{"formula": "Cs₂Sc₂PaTe₆", "sg": "C2/m, No. 12", "xc": "r²SCAN+rVV10", "Cs 5p PDOS per atom integrated over occupied states": 6.0, "occupied Cs 5p band centre relative to the VBM [eV]": -9.59, "Sc 3d PDOS per atom integrated over occupied states": 1.6, "Pa 6d PDOS per atom integrated over occupied states": 2.5, "Pa 5f PDOS per atom integrated over occupied states": 1.8, "occupied Pa 5f band centre relative to the VBM [eV]": -0.73}